CH₃NH(a) → CH₃N(a) + H(a) on the Al-terminated (110) face of Al₃Ti
functional: harmonic transition-state theory on rev-vdW-DF2
remark: this method missed its lab check on barriers
log10(k1/s⁻¹), forward step, T = 200 °C: 5.9
log10(k1/s⁻¹), forward step, T = 300 °C: 7.1
log10(k1/s⁻¹), forward step, T = 400 °C: 8.0
log10(k_rev/s⁻¹) at 300 °C, per site at unit coverages: 4.9

dissociation of adsorbed CH₃CH₂CH₂CH₂ into adsorbed CH₃CH₂CH₂CH and H on the Al/Sc-terminated Al₃Sc(111) surface
functional: harmonic transition-state theory on rev-vdW-DF2
remark: this method missed its lab check on barriers
log10(k1/s⁻¹), forward step, T = 200 °C: 4.9
log10(k1/s⁻¹), forward step, T = 300 °C: 6.3
log10(k1/s⁻¹), forward step, T = 400 °C: 7.3
log10(k_rev/s⁻¹) at 300 °C, per site at unit coverages: 2.5

Mo(c-C(CHCH₃)CHCHCHCHCH)* → Mo* + c-C(CHCH₃)CHCHCHCHCH* on Mo(110)
functional: harmonic transition-state theory on rev-vdW-DF2
remark: this method missed its lab check on barriers; close to its periodic image, so may depend on the cell's size
log10(k1/s⁻¹), forward step, T = 200 °C: 7.0
log10(k1/s⁻¹), forward step, T = 300 °C: 8.1
log10(k1/s⁻¹), forward step, T = 400 °C: 8.9
log10(k_rev/s⁻¹) at 300 °C, per site at unit coverages: 6.5

the reaction Ni(iPr-amd)2* → Ni(CH3CH(CH3)NC(CH3)NC(CH3)CH3)(iPr-amd)* + H* on Al/Ni-terminated NiAl(110), iPr-amd: N,N'-diisopropylacetamidinate
functional: harmonic transition-state theory on rev-vdW-DF2
remark: this method missed its lab check on barriers
log10(k1/s⁻¹), forward step, T = 200 °C: 3.2
log10(k1/s⁻¹), forward step, T = 300 °C: 5.0
log10(k1/s⁻¹), forward step, T = 400 °C: 6.3
log10(k_rev/s⁻¹) at 300 °C, per site at unit coverages: -1.2
log10 of the probability of reaction per surface impingement from the gas at 300 °C: 0.0